DFT results

Ag2PAsO6 in P-1, No. 2 by PBEsol (remark: doubtful) → mean clamped-ion dielectric constant 4.635, mean long-wavelength refractive index 2.153
TiTa2Nb2 in C2/m, No. 12 by PBEsol → volume 17.4 Å3/atom